Calculated properties

r²SCAN predicts that TaWInC (P-6m2) has an average DOS within approximately ±0.2 eV of the Fermi level of 0.425 states/eV per atom.
LDA predicts that WV2 intermetallic (Fd-3m, #227) has an average DOS within approximately ±0.2 eV of the Fermi level of 0.536 states/eV per atom.
Experiment gives unstrained VPt3 (phase not stated) an ordered moment of 1 μB (for V, 1.7 K, atomically ordered). HISS gives VPt3 (Pm-3m) (-3% uniaxial strain along [001]) an average DOS within approximately ±0.2 eV of the Fermi level of 0.337 states/eV per atom, a degree of spin polarisation around EF of 54.93 %, a maximum local spin moment of 1.987 μB, an energy relative to the unstrained structure of 11.33 meV/atom and a stress along the uniaxial loading direction (positive for tension) of -7.768 GPa.
r2SCAN+SOC gives calcium palladium gold phosphide (CaPdAuP2) (I-4m2, #119) an average DOS within approximately ±0.2 eV of the Fermi level of 0.238 states/eV per atom.
v2-sregTM predicts that Sc3Sn intermetallic (P6_3/mmc, #194) has an average DOS within approximately ±0.2 eV of the Fermi level of 1.720 states/eV per atom.
HSEsol gives MgRuPtAl intermetallic (F-43m, #216) an average DOS within approximately ±0.2 eV of the Fermi level of 0.237 states/eV per atom and an avg. Fermi velocity vF of 10.28 10⁵ m/s.
HSE12s gives Sn3Ge2C (I-4m2) (+2% uniaxial strain along [001]) an average DOS within approximately ±0.2 eV of the Fermi level of 0.068 states/eV per atom, an energy relative to the unstrained structure of 2.747 meV/atom and a stress along the uniaxial loading direction (positive for tension) of 1.813 GPa.
vdW-DF3-opt2 gives titanium niobium ruthenium nitride (TiNb2Ru2N5) (P3m1, #156) an average DOS within approximately ±0.2 eV of the Fermi level of 0.654 states/eV per atom.
PBEsol+SOC gives ScTiZn intermetallic (P4/nmm, #129) an average DOS within approximately ±0.2 eV of the Fermi level of 0.943 states/eV per atom.
SCAN gives GeSn9 (R3m, #160) (+3% (0001) biaxial strain, out-of-plane dimension fixed) an average DOS within approximately ±0.2 eV of the Fermi level of 0.114 states/eV per atom.
HSE12s gives LaCo2Al intermetallic (R-3m, #166) (fixed LaPd2Al cell) an average DOS within approximately ±0.2 eV of the Fermi level of 0.554 states/eV per atom, a degree of spin polarisation around EF of -16.73 % and a maximum local spin moment of 2.075 μB.
rMS-RPBEl gives AuAg2Sn2Sb (R-3m) an average DOS within approximately ±0.2 eV of the Fermi level of 0.487 states/eV per atom.